PuRhSc₂O₈ in Cmmm / r²SCAN+U / Rh-projected spin moment magnitude from a calculation with spin-orbit coupling 0.53 μ_B / Pu-projected spin moment magnitude from a calculation with spin-orbit coupling 2.15 μ_B
Sr2Rh3PtSb4 in P-4m2 / DFT (r2SCAN) / real part of the dielectric constant at a wavelength of 633 nm -3.1 / imaginary part of the dielectric function at 633 nm 8.9
ZnCuPt₂Sc₂ in Ibam / DFT (r2SCAN) / formation enthalpy -0.9 eV per atom
Zn₂SrBaGe₂ in P3̄m1 / DFT (r2SCAN) / mean atomic volume 26 Å³/atom
MnN₂F₄ in C2/m / r²SCAN+U+rVV10 / shear elastic modulus 10.4 GPa / Young's modulus 26.3 GPa / transverse contraction ratio 0.26 / density ρ 2.69 g/cm^3 / bulk modulus of elasticity 11.6 GPa / universal anisotropic index 8.3
NiCa₃P₄ in Immm / DFT (r2SCAN) / formation enthalpy -1.0 eV per atom
AuPt₃Si₆ in R3̄m / DFT (r2SCAN) (remark: elastically unstable) / density ρ 9.61 g/cm^3
C₂₀H₂₂CdN₈O₆ in P1̄ / hybrid DFT (HSE06) / calculated direct band gap 2.91 eV / calculated SOC-corrected band gap 2.84 eV
Y5SiSe5 in C2/m / r²SCAN+rVV10 / Y 4d contribution to N(E_F) in states per eV per Y atom 0.36 / Si 3p contribution to N(E_F) in states per eV per Si atom 0.084 / Se 4p contribution to N(E_F) in states per eV per Se atom 0.036
Ba2BiIr3O12 in C2/m / hybrid DFT (HSE06) / size of the largest magnetic moment inside any iridium atomic sphere 0.86 μ_B / size of the largest magnetic moment inside any oxygen atomic sphere 0.24 μ_B
TbNiSO₇H₃ in P2₁2₁2₁ / r²SCAN+U / mean Tb Bader volume 13.5 Å^3 / mean Ni Bader volume 8.9 Å^3 / mean H Bader volume 2.9 Å^3 / mean S Bader volume 3.4 Å^3 / mean O Bader volume 14.1 Å^3
SrVMnP2 in I-4m2 / DFT (r2SCAN) / net magnetization 0.4 μ_B/atom
PaCrCoO₆ in P1̄ / r²SCAN+U shifted to the HSE06 gap / calculated onset–gap separation (E_onset − E_gap) 0.13 eV / photon energy hν at the 10 per micron onset of direct absorption 2.98 eV / direct absorption coefficient at 589 nm 0.00 per μm / photovoltaic efficiency limit of a 0.5 μm film from direct optical transitions 16.6 %
HfKH₂Cl₈ in P1̄ / hybrid DFT (HSE06) / size of the largest magnetic moment inside any chlorine atomic sphere 0.39 μ_B
PtRh₃La₄ in Pmm2 / DFT (r2SCAN) / average interband contribution to Im(ε) in the 800–2500 nm range 31
CoZr₃C in Cmcm / DFT (r2SCAN) / intraband plasma frequency 2.31 eV / Fermi-surface rms average of v_F 2.23 ×10⁵ m/s / ρ_0λ product 22.4 ×10⁻¹⁶ Ω m² / min. plasma freq. 1.76 eV / max. plasma freq. 3.07 eV / resistivity × MFP along the best axis 13.1 ×10⁻¹⁶ Ω m²
BaRhAl in Pnma / DFT (r2SCAN) / shear elastic modulus 16.5 GPa / Young's modulus 42.1 GPa / transverse contraction ratio 0.27 / density ρ 5.73 g/cm^3 / bulk modulus of elasticity 30.0 GPa / universal anisotropic index 0.97
AlFe₂Ge in P4/mmm / DFT (r2SCAN) / compression modulus 109 GPa
PtY₅Se₄ in I4/mmm / DFT (r2SCAN) / ρλ product along the least favorable axis 23.6 ×10⁻¹⁶ Ω m²
Zn₃Au₂NiZr₃ in P6̄2m / DFT (r2SCAN) / R at λ = 450 nm 52 % / R at λ = 550 nm 57 % / R at λ = 633 nm 59 % / R at λ = 650 nm 59 %
PdPtZn2 in P4/mmm / DFT (r2SCAN) / shear elastic modulus 67.8 GPa / Young's modulus 181 GPa / transverse contraction ratio 0.33 / density ρ 12.8 g/cm^3 / bulk modulus of elasticity 178 GPa / universal anisotropic index 0.67
PdCsTe in C2/m / r²SCAN+rVV10 / Pd 4d contribution to N(E_F) in states per eV per Pd atom 0.35 / Te 5s contribution to N(E_F) in states per eV per Te atom 0.014 / Te 5p contribution to N(E_F) in states per eV per Te atom 0.48
Li3Sc3ZrSe8 in R-3m / DFT (r2SCAN) / conduction-band effective mass 0.70 m_0
RbCs₂AsO₄ in Imm2 / DFT (r2SCAN) / E_hull 38 meV/atom / cohesive energy 3.86 eV per atom / density ρ 4.37 g/cm^3
AlAuSc in P6̄2c / DFT (r2SCAN) / shear elastic modulus 44.9 GPa / Young's modulus 119 GPa / transverse contraction ratio 0.33 / density ρ 8.09 g/cm^3 / bulk modulus of elasticity 113 GPa / universal anisotropic index 5.3
PdNpI6 in C2/m / r²SCAN+rVV10 / mean Bader effective charge Q_B of Pd 0.22 e / mean Bader effective charge Q_B of Np 1.86 e / mean Bader effective charge Q_B of I -0.35 e
Pt₈La₃Ge₃ in C2/m / DFT (r2SCAN) / number of 5d electrons per lanthanum atom in filled states 2.1 / band center ε_5d − E_F of occupied La states -3.27 eV / number of 4f electrons per lanthanum atom in filled states 0.2 / band center ε_4f − E_F of occupied La states -2.49 eV / number of 5d electrons per platinum atom in filled states 9.0 / band center ε_5d − E_F of occupied Pt states -3.48 eV
PbZn2Br6 in C2/c / r²SCAN+rVV10 / shortest Zn–Br bond length 2.40 Å / shortest Pb–Br bond length 2.88 Å
NaNdS2 in R-3m / DFT (r2SCAN) / elastic modulus c11 104 GPa / elastic modulus c12 28.5 GPa / elastic modulus c13 22.8 GPa / elastic modulus c33 60.5 GPa / elastic modulus c44 23.8 GPa / elastic modulus c14 2.4 GPa
RhTa₂Ti in P4mm / DFT (r2SCAN) / hyperbolic window width 0.00 eV / average interband contribution to Im(ε) in the 800–2500 nm range 54
Zn₄Ag in Immm / DFT (r2SCAN) / intraband plasma frequency 8.59 eV / Fermi-surface rms average of v_F 13.1 ×10⁵ m/s / ρ_0λ product 9.18 ×10⁻¹⁶ Ω m² / min. plasma freq. 7.44 eV / max. plasma freq. 9.40 eV / resistivity × MFP along the best axis 7.87 ×10⁻¹⁶ Ω m²
Sb4O2S3 in P-1 / r²SCAN + SOC / valence-band spin splitting 0.00 meV / VB spin-splitting coefficient α 0.00 eV Å / conduction-band spin splitting 0.00 meV / k-linear conduction-band spin-splitting coefficient 0.00 eV Å